Task: estimate the derived from the RPA on formation and cohesion (on PBEsol's orbitals) result for NaNbN₂ (R3̄m, #166).
Answer: ΔEf per N atom (RPA) -1.64 eV

Task: estimate the derived from the RPA on formation and cohesion (on PBEsol's orbitals) result for Be₂PN₃ (Imm2, #44).
Answer: ΔEf per N atom (RPA) -2.12 eV

Q: What does derived from the RPA on formation and cohesion (on PBEsol's orbitals) give for NaLi₂BN₂ (Pnnm, #58)?
A: The ΔEf per N atom (RPA) is -2.48 eV.

Task: estimate the derived from the RPA on formation and cohesion (on PBEsol's orbitals) result for BaSiN₂ (Cmce, #64).
Answer: ΔEf per N atom (RPA) -2.52 eV

Task: estimate the derived from the RPA on formation and cohesion (on PBEsol's orbitals) result for LiVN₂ (P4/nmm, #129).
Answer: ΔEf per N atom (RPA) -1.55 eV